First-principles data

Compound	Symmetry	Case	Functional	Remark	Result
alpha-quartz silicon dioxide	-	B at an interstitial site, M_tot = 1 μ_B at q = +2, M_tot = 0 μ_B at q = +1, metastable state at q = +1	HISS	one charge is never the lowest (negative U)	ΔQ (+2/+1) 7.04 amu^½ Å; largest atom displacement on changing charge state, +2/+1 0.74 Å
BN	F-43m	vacancy of B next to interstitial H, charge 0, spin 1, about C3v symmetry, nucleus: N with 3 B at 1.51 to 1.53 Å, with the most spin, mean of 3 alike	DFT-HSE06	-	smallest-magnitude principal value of the ¹⁴N hyperfine tensor 7.43 MHz; ¹⁴N HFC principal value Aii (second largest in magnitude) 7.92 MHz; ¹⁴N HFC tensor principal value of greatest magnitude 49.9 MHz; core contribution to A_iso(¹⁴N) -14.1 MHz
amorphous In-Ga-Zn oxide (In:Ga:Zn = 3:2:1)	-	O atom (bonded to 2 In and 1 Ga; to 2 In and 2 Ga without the defect; 2.67 Å from the defect) at an O vacancy (charge +2; the missing O was bonded to 2 In, 1 Ga and 1 Zn; nearest metals Ga at 2.0 Å, In at 2.1 Å, Zn at 2.2 Å, In at 2.2 Å and In at 3.4 Å)	DFT-r2SCAN	not checked against measurements; a learned potential made the glass; without the cell's charged background, about 0.2 eV higher per unit of positive charge; with the core hole its sign may differ	initial-state O 1s binding energy relative to the average for oxygen in the defect-free film -0.25 eV; initial-state O 1s core-level binding energy shift relative to the same atom in the defect-free structure -0.10 eV
SiMe3Cl adsorbed on hydroxylated tetragonal SrTiO3(001), SrO-ended, with 3.3 OH that bridge two Sr and 3.3 lattice OH per nm²	-	coverage 0.83 per nm², reacted: split into SiC3H9 (on O) and Cl (on Sr), 1 Si-Cl bond opened	r2SCAN+rVV10	not checked against measurements; the real surface's reconstruction is left out; the surface is metastable, as it has a lower form; other products may be lower	reactive adsorption energy relative to the gas-phase molecule (negative = exothermic) -2.41 eV
orthorhombic antipolar ZrO₂ (space group No. 61, Pbca) containing lanthanum on 6.25% and niobium on 6.25% of its cation sites	-	coherent with the (001) plane of the polar phase at 0% biaxial strain, in its own most stable orientation, one SQS supercell (Zr₂₈La₂Nb₂O₆₄)	r2SCAN+rVV10	not checked against measurements	energy above the polar Pca2_1 film -11.2 meV per formula unit
otherwise H-covered InN(0001)-2×2 with N adatoms	-	reaction SiH3* + H* → SiH4(g) (recombinative desorption) at an adatom and the nearest rest atom (N-SiH3 and In-H), 1.30 nm² cell	HSE06-D3(BJ)//r2SCAN+rVV10	not checked against measurements; the reference surface relaxed to a lower form	energy of reaction to the adsorbed products (desorption not included) 2.96 eV
monoclinic HfO2	P21/c	Sc on Hf's site next to interstitial Cu, charge +1, spin 1/2, about C1 symmetry, nucleus: O with 1 Cu at 1.91 Å, 2 Hf at 2.11 to 2.18 Å and 1 Sc at 2.21 Å, 1.91 Å from the atom with the most spin	DFT-HSE06	-	¹⁷O HFC principal value Aii (lowest in magnitude) -26.0 MHz; oxygen-17 hyperfine interaction tensor eigenvalue with the middle absolute value -26.3 MHz; ¹⁷O A-tensor eigenvalue of largest magnitude -73.0 MHz; A_iso^core(¹⁷O) 12.3 MHz
elementary step *H₂O₂ → *OOH + *H on Ir(111) in the presence of 1.9 adsorbed MeCp per nm²	-	periodic surface cell of 1.61 square nanometres	RPBE//rev-vdW-DF2	an adsorbed state may be short-lived	reverse activation energy relative to the separately adsorbed products 0.56 eV
acid hydrolysis of the Hf–O bond in the HfO₂ cluster model Hf(OH)₃-OHf(OH)₃ by aqueous H₃O⁺	-	hydrolysis reaction, 4 additional explicit waters, etchant concentration 1 mol/L	ωB97M-V/C-PCM//B3LYP-D4	this method missed its lab check; includes the metal's uptake of water; the metal may hold too few waters; forms with a further bridge, which can be much lower, were left out	G(reactant complex) − G(separated reactants) at 25 °C -196.6 kJ mol⁻¹; free energy change from the separate reactants to the Hf-O bond-breaking transition state at 25 °C -128.4 kJ mol⁻¹; ΔG of the product complex vs. separated reactants (25 °C) -183.3 kJ mol⁻¹
bare (0001) surface of α-Al₂O₃	-	surface Al atom (bonded to 3 O, and to Cl of the adsorbate; 0.3 Å above the adsorbate-free surface's top heavy atom; one of 3 alike) beside intact adsorbed NbCl5, surface concentration Γ = 0.73 nm⁻²	r2SCAN on r2SCAN+rVV10 geometries	at best metastable, as a reacted form is lower	ground-state q_Bader(Al) 2.46 e; final-state partial charge on Al from Bader analysis, including the charge of the core hole 2.89 e; peak-to-peak variation of the initial-state aluminum 2p3/2 shift among like atoms 0.29 eV
[Au(C₅H₇O₂)(OH)]⁻ in aqueous solution	-	linear, singlet, ligand bound by 1 C; ligand, in any protonation state: acetylacetonate	ωB97M-V/SMD//B3LYP-D4 with no outer waters	-	Wiberg bond order of the Au–C bond to the ligand 0.40; WBI of the Au–O(hydroxide) bond 0.38
bare (111)-oriented platinum surface	-	ordered monolayer of the thiol C12H23F3S (R-SH → RS* + ½ H2, R = 12,12,12-trifluorododecyl), 5 molecules per square nanometre, with 1 in the computational cell	optB88-vdW on rev-vdW-DF2 geometries	not checked against measurements; noisy by about 0.05 eV	bare-surface work function Φ0 5.99 eV
layered hexagonal ZnO doped with 8.33 cat% Cd, held flat	-	lattice-matched in plane to wurtzite (0001), biaxially strained by 0%, one SQS supercell (Zn₄₄Cd₄O₄₈)	HSE06 on r2SCAN+rVV10 geometries	this method missed its lab check	calculated band gap (counting any defect levels) 2.66 eV
bare (110)-oriented molybdenum surface	-	Hf atom (bonded to 4 O, and to Mo of the surface) of intact adsorbed Hf(OtBu)4, surface concentration Γ = 0.65 nm⁻²	RPBE ΔSCF on r2SCAN+rVV10 geometries	not checked against measurements; less sure for a transition metal in a compound	core-level Hf 4f7/2 binding-energy shift (relative to Hf bonded to 4 O in gaseous Hf(OtBu)4, after adding the adsorbate-free surface's work function) -1.28 eV
PdSi (palladium monosilicide)	Pnma	free-standing 0.64 nm diameter [100] nanowire, 12 atoms per unit cell, composition Pd₆Si₆	PBEsol on rescaled r2SCAN geometries	this method missed its lab check on elements' work functions; counted from a Fermi level inside its gap	workfunction ϕ 4.79 eV
amorphous In-Zn oxide (In:Zn = 5:1)	-	Zn atom (bonded to 5 O; 3.38 Å from the defect) at an O vacancy holding one H (charge +1; as H on metal; the missing O was bonded to 4 In; nearest metals In at 2.0 Å, In at 2.3 Å, In at 2.5 Å, In at 2.9 Å and Zn at 3.4 Å)	LAK on r2SCAN geometries	such values missed their lab check; a learned potential made the glass	⁶⁷Zn quadrupole coupling C_Q (eQV_zz/h) 26.0 MHz
m-zirconium oxide	-	vacancy–Ta defect pair (Vac_O–Ta_Zr), defect charge -1, O site with CN = 4, host d(O–Zr) = 2.15–2.27 Å	DFT-r2SCAN	such values missed their lab check, which had only other elements	defect-induced change in the 3d binding energy of one zirconium atom 2.5 Å from the center of the defect (initial-state model, relative to the perfect crystal) -0.69 eV; defect-induced change in the 3d binding energy of one zirconium atom 2.6 Å from the center of the defect (initial-state model, relative to the perfect crystal) -0.81 eV; defect-induced change in the 3d binding energy of one zirconium atom 2.7 Å from the center of the defect (initial-state model, relative to the perfect crystal) -0.52 eV; defect-induced change in the 3d binding energy of one zirconium atom 3.9 Å from the center of the defect (initial-state model, relative to the perfect crystal) -0.16 eV; defect-induced change in the 3d binding energy of one zirconium atom 4.3 Å from the center of the defect (initial-state model, relative to the perfect crystal) -0.27 eV; defect-induced change in the 3d binding energy of one zirconium atom 4.4 Å from the center of the defect (initial-state model, relative to the perfect crystal) -0.24 eV
2H-MoS2	P63/mmc	F on S's site next to P on S's site, 2H polytype, at the measured lattice, charge 0, atom: Mo with 1 F at 2.23 Å, 4 S at 2.37 to 2.40 Å and 1 P at 2.41 Å, 2.2 Å from the defect	r2SCAN ΔSCF	such values missed their lab check, which had only other elements	Mo 3d core-level shift relative to the perfect crystal -0.05 eV; initial-state term of ΔEB(Mo 3d) (defective minus perfect crystal) -0.01 eV; ΔEB(Mo 3d) due to final-state effects (vs. the pristine host) -0.04 eV
volume diffusion of Cl in fcc Au	-	-	RPBE	the same calculation in r2SCAN missed its lab check	ΔE_sub of Cl relative to the most stable Cl state there 0.27 eV; energy of the Cl_Au–v_Au pair above the most favourable Cl configuration there 0.00 eV
β-Si₃N₄(101̄0) (4.5 NH₂ nm⁻², 4.5 NH nm⁻²) covered with 3.0 nm⁻² of adsorbed HCl	-	in-plane supercell area: 1.32 nm2	HSE06//r2SCAN+rVV10	-	highest occupied energy level in the top half of the slab with respect to vacuum -6.71 eV; CBM of the slab's upper half vs. vacuum -1.02 eV
Ge (germanium)	-	S-vacancy complex (Vac_Ge–S_Ge), total spin moment of 1 μB in the -1 charge state and 0 μB in the -2 charge state	DD-r2SCAN	less sure for a partly filled level; depends on the cell's size; such values missed their lab check	full width at half maximum of the emission band at 0 K for electron capture at charge -1 0.07 eV; PL band width W(0 K) for hole capture by the -2 state 0.06 eV
a-In₂O₃	-	In atom (bonded to 4 O; to 5 O without the defect; 2.73 Å from the defect) at interstitial H (charge -1; as a hydroxyl; nearest metals In at 2.6 Å, In at 2.7 Å, In at 2.7 Å, In at 2.8 Å and In at 2.9 Å)	DFT-r2SCAN	such values missed their lab check, which had only other elements; a learned potential made the glass; it may ionize in a larger cell; metals trap two of the electrons, and in HSE06 such forms are almost never as stable as charge +1; includes a lasting rearrangement of the glass	C_Q(¹¹⁵In) -216 MHz; η (EFG) 0.73
AlN(10-10), with one NH2 on each top Al and one H on each top N	-	band of the rock of NH2 bonded to Al and Mo (one mode per cell) at the reacting site after the step N-H* + MoO2Cl2 → N-MoO2Cl* + HCl, 0.9 nm² cell	r2SCAN+rVV10	not checked against measurements; the product may have lower forms; less sure, as it couples to atoms that were held	surface-normal component of the infrared intensity per cell 0.2 km/mol
amorphous In-Ga-O with In:Ga = 2:1	-	In atom (bonded to 5 O at 2.08 to 2.26 Å), pristine, quenched model 6	LAK on r2SCAN geometries	such values missed their lab check, which had only other elements; a learned potential made the glass; the sign means little, as η is near 1	C_Q(¹¹⁵In) -175 MHz
amorphous Ga-Zn-O with Ga:Zn = 1:5	-	Zn atom (bonded to 4 O; 3.63 Å from the defect) at an O vacancy holding two H (charge 0; as two H on metals; the missing O was bonded to 1 Ga and 3 Zn; nearest metals Ga at 1.6 Å, Zn at 2.1 Å, Zn at 2.2 Å, Zn at 3.0 Å and Zn at 3.5 Å)	DFT-r2SCAN	not checked against measurements; a learned potential made the glass; includes a lasting rearrangement of the glass; with the core hole its sign may differ	initial-state Zn 1s binding energy relative to the average for zinc in the defect-free film -0.12 eV; initial-state Zn 1s core-level binding energy shift relative to the same atom in the defect-free structure 0.08 eV
acid hydrolysis of the Sn–O bond in the SnO₂ cluster model Sn(OH)₃-OSn(OH)₃ by aqueous H₃O⁺	-	hydrolysis reaction, 6 additional explicit waters, etchant concentration 1 mol/L	B3LYP-D4/C-PCM	this method missed its lab check; the metal has fewer neighbors than in many solids, so may react far more easily than its film; the metal may hold too few waters; ωB97M-V's barriers on metals are below measured ones; forms with a further bridge, which can be much lower, were left out	ΔG(lower → upper point) at T = 25 °C using the barrier-determining pair from ωB97M-V 55.2 kJ mol⁻¹
hexagonal lanthanum(III) oxide	-	vacancy–Al defect pair (Vac_O–Al_La), charge +1, spin 1/2, on the O site with 6 La at a mean 2.73 Å, about Cs symmetry, nucleus: Al with 4 O at 1.80 to 1.81 Å, part of the defect, 6.01 Å from the atom with the most spin	DFT-HSE06	-	²⁷Al quadrupolar coupling constant 8.25 MHz; quadrupole asymmetry parameter 0.07; net unpaired spin inside the atomic Voronoi polyhedron 0.005 electrons
amorphous In-Ga-Zn-O (In:Ga:Zn = 1:4:1)	-	H atom (neighbours Zn at 1.79 Å (which has 3 O), In at 1.90 Å (5 O); nearest O at 2.48 and 2.63 Å) at an O vacancy holding one H (charge -1; as H on metal; the missing O was bonded to 1 In, 1 Ga and 1 Zn; nearest metals Ga at 1.5 Å, In at 1.8 Å, Zn at 2.3 Å, In at 3.4 Å and Ga at 3.6 Å)	LAK on r2SCAN geometries	such values missed their lab check, which had only other elements; a learned potential made the glass; metals trap two of the electrons, and in HSE06 such forms are almost never as stable as charge +1	²H quadrupole coupling constant C_Q 0.038 MHz; η (EFG) 0.83
HF₂⁻-mediated Ge–O bond scission in the GeO₂ model cluster Ge(OH)₃-OGe(OH)₃ in water	-	microsolvated with 1 extra H2O, 1 mol·L⁻¹ etchant, associative (via adduct)	PBE0-D3(BJ)/SMD//B3LYP-D4	this method missed its lab check; the change with temperature is unreliable; with so few waters the barrier may be far off	per-bond log10 TST rate (rate in s⁻¹) for 1 M etchant at T = 80 °C 8.3
HF-assisted hydrolysis of the Si–O bond in the SiO₂ cluster model SiF₃-OSi(OH)₃ in aqueous solution	-	associative attack at 1 molar etchant, with 3 more water molecules included explicitly	ωB97M-V/SMD//B3LYP-D4	this method missed its lab check; the change with temperature is unreliable; another of the molecules may react from a side branch more easily	free energy of activation ΔG_act (80 °C, max. rise from reactants or any prior minimum) 49.2 kJ mol⁻¹; per-bond log10 TST rate (rate in s⁻¹) for 1 M etchant at T = 80 °C 5.6
OH-terminated amorphous InGaZnO₄ (6.9 OH nm⁻²)	-	band of the Hf-O stretch of O bonded to Hf and two Zn (mixed with the Zn-O stretch of O bonded to Hf and two Zn; skeletal bend at Zn bonded to four O; one mode per cell) at the reacting site after the step O-HfCl3* + H2O → O-HfCl2(OH)* + HCl (earlier: HfCl4 binds at O-H and loses Cl as HCl), slab model with a cell area of 1.2 nm²	DFT-PBEsol	not checked against measurements; one small patch, and a learned potential made the glass; other bonds also changed, which the equation doesn't show; the product may have lower forms; rough, from few k-points	infrared intensity per cell, sum of the two in-plane polarizations 80 km/mol
w-GaN:Fe with Fe at 16.7% of cation sites	-	fully relaxed, single Ga₄₀Fe₈N₄₈ SQS	DFT-HSE06	the same calculation in r2SCAN+rVV10 missed its lab check; an electronic state is unsure	high-frequency dielectric constant perpendicular to the c axis 5.52; ε∞,∥ 5.68